| Crystal | Functional | Remark | log10 k_des (s⁻¹) at 200 °C | log10 k_des (s⁻¹) at 300 °C | log10 k_des (s⁻¹) at 400 °C |
|---|---|---|---|---|---|
| MoBr3 on Mo(321) | detailed balance with unit sticking on r2SCAN+rVV10//rev-vdW-DF2 | the same calculation in rev-vdW-DF2 missed its lab check on binding energies; some starts fell apart, so it may be short-lived | -45.5 | -34.4 | -26.7 |
| surface-bound MoOCl2 on silicon-terminated tetragonal MoSi2(112) | detailed balance with unit sticking on RPBE//rev-vdW-DF2 | the same calculation in rev-vdW-DF2 missed its lab check on binding energies; some starts fell apart, so it may be short-lived | -7.7 | -3.1 | 0.1 |
| NH3 on Si-terminated MnP-type RhSi(011), axes b < a < c | detailed balance with unit sticking on RPBE//rev-vdW-DF2 | the same calculation in rev-vdW-DF2 missed its lab check on binding energies | 8.7 | 9.9 | 10.6 |
| RuCl4 on Ru(0001) | detailed balance with unit sticking on r2SCAN+rVV10//rev-vdW-DF2 | the same calculation in rev-vdW-DF2 missed its lab check on binding energies; may be bound too weakly, as this method favours another spin | -52.7 | -40.4 | -31.8 |
| RhCl(PF3)2 adsorbed on Rh(111) | detailed balance with unit sticking on rev-vdW-DF2 | this method missed its lab check on binding energies | -16.4 | -10.4 | -6.2 |
| TiI4 adsorbed on Si/Ti-terminated C54-TiSi2(131) (axes a < b < c) | detailed balance with unit sticking on optB88-vdW//rev-vdW-DF2 | the same calculation in rev-vdW-DF2 missed its lab check on binding energies; some starts fell apart, so it may be short-lived | -23.3 | -16.2 | -11.2 |